DFT results

DFT-r2SCAN run on tetragonal LaOCl in P4/nmm, #129 (remark: without LO-TO splitting) finished: ω_max(Γ) = 464 1/cm
DFT-r2SCAN run on monoclinic CsNb(PO4)2 in C2/m, #12 finished: maximum zone-center phonon frequency without the nonanalytic correction = 1281 1/cm, phonon frequency ω of the strongest Raman-active mode with 120 < ω < 400 cm⁻¹ = 321 1/cm, Raman scattering efficiency of the strongest peak in the 120–400 cm⁻¹ range = 160.1 10⁻⁹ per cm and steradian, Raman efficiency summed over all non-longitudinal modes between 120 and 400 cm⁻¹ = 207.6 10⁻⁹ per cm and steradian, peak area of the strongest Raman mode in the 120–400 cm⁻¹ region normalized to the area of the entire spectrum = 23 %
DFT-r2SCAN run on monoclinic KNO3 in C2/c, #15 finished: net magnetic moment μ = 0.0 μ_B/atom
G0W0 with spin-orbit coupling run on Cs2GeTeSe2 in C2/m finished: theoretical energy gap = 2.9 eV
r²SCAN+rVV10 run on rhombohedral Na4BaTe2 in R-3m, #166 finished: E_exf per unit area = 39.2 meV/Å²
DFT-HSE06 run on hexagonal AgI3 in P-6m2, #187 finished: theoretical smallest direct band-gap energy E_g,dir = 0.56 eV
DFT-HSE06 run on K2CaTiO4 in I-4 finished: theoretical smallest direct band-gap energy E_g,dir = 5.31 eV
r²SCAN+rVV10 run on triclinic SrB6O10 in P1, #1 finished: volume = 11 Å³ per atom